Simulation summary

BeCd2HgS4 (#25) | MACE-MPA-0+D3(BJ) (machine-learned potential) | compression modulus: 61 GPa
Co2Ge3Pt4 (#38), +1% equibiaxial strain in (001) | PBEsol | net magnetization: 0.2 Bohr magnetons per atom
Pt (Fm-3m) | LDA | compression modulus: 310 GPa [measured: bulk modulus 273 GPa (300 K, isothermal, Vinet equation-of-state fit to shock and static data)]
ordered Cd0.5Hg0.5S0.5Te0.5 (#160), [1-100], [0001] shear strain component = +2.25% | PET-OMat-S (machine-learned potential) | strain energy: 0.433 meV per atom | shear stress: 0.216 GPa
Al2InN6Sc3 (#5) | PBEsol | hole effective mass (harmonic mean over directions): 0.500 m_e
BeZnS2 (R3m) | PBEsol | mean atomic volume: 17 Å3/atom
HgSr (#221), lattice parameters set to CaHg values | PET-OMAD-S (machine-learned potential) | polycrystalline P-wave velocity: 3.252 km s⁻¹ | v_t (polycrystal): 1.703 km s⁻¹ | θ_D^el: 192.2 K
Nb3O8Ti (#10), -0.75% strain applied along the [001] axis | MACE-MPA-0 (machine-learned potential) | mean atomic volume: 12 Å3/atom